Computed values

compound & space group & measured & functional & formation energy from the elements [eV per atom] \\
\hline
beta-Ca3N2 & - & Ca3N2 (hexagonal): formation enthalpy = -432 kJ/mol & HSE06 & -0.73 \\
Ba2MnS3 & Pnma & - & r2SCAN+rVV10 & -2.05 \\
Ag6VF12 & R-3 & - & r2SCAN & -1.77 \\
tetragonal silver uranium fluoride AgUF6 & P42/m & - & r2SCAN+U & -3.13 \\
tetragonal barium gold scandium oxide Ba2AuScO4 & P4/mmm & - & r2SCAN & -2.77 \\
rhombohedral potassium platinum sulfide KPt2S3 & R-3m & - & r2SCAN+rVV10 & -0.79 \\
orthorhombic CaTa2O6 & - & - & HSE06 & -3.12 \\
tetragonal intermetallic LaZrIr & P4/nmm & - & r2SCAN & -0.76 \\
monoclinic tin tungsten oxide SnW2O8 & P2/c & - & HSE06 & -1.92 \\
hexagonal calcium gallium germanide CaGaGe & P63/mmc & - & rev-vdW-DF2 & -0.58 \\
trigonal thallium strontium selenide Tl2SrSe2 & P-3m1 & - & r2SCAN & -1.21 \\
rhombohedral scandium gallium sulfide Sc4GaS3 & R-3m & - & r2SCAN & -1.73 \\
FeSi-type RuGe & - & - & r2SCAN & -0.25 \\
tetragonal tantalum iron germanide Ta4FeGe & P4/nbm & - & r2SCAN & -0.25 \\
MgHgSi2P4 & I-4 & - & r2SCAN & -0.33 \\
tetragonal silver magnesium gallium selenide AgMg2GaSe4 & I-42m & - & r2SCAN+rVV10 & -0.98 \\
orthorhombic Ti3C2N & Immm & - & r2SCAN & -1.34 \\
hexagonal sodium gold telluride NaAuTe & P63/mmc & - & r2SCAN & -0.62 \\
Heusler Co2HfSn & Fm-3m & - & r2SCAN & -0.39 \\
Fe2CrAl & Fm-3m & - & r2SCAN & 0.00 \\
tetragonal Ag2HgSiS4 & I-42m & - & HSE06 & -0.43 \\
orthorhombic cesium platinum telluride Cs2PtTe2 & Immm & - & r2SCAN+rVV10 & -0.98 \\
CaPdIn & P-62m & - & r2SCAN & -0.75 \\
trigonal strontium indium sulfide Sr2In2S5 & P-3m1 & - & rev-vdW-DF2 & -1.30 \\